Calculated properties

BaMgGaAl2 (space group Imm2) | r²SCAN | optical absorption per unit volume of a small spherical particle in water between 400 and 700 nm: 13 μm²/μm³ | optical absorption per unit volume of a small spherical particle in water between 700 and 1350 nm: 5.5 μm²/μm³
Pd$_8$Si$_2$Te (space group C2/m) | r²SCAN | optical absorption per unit volume of a small spherical particle in water between 400 and 700 nm: 19 μm²/μm³ | optical absorption per unit volume of a small spherical particle in water between 700 and 1350 nm: 5.8 μm²/μm³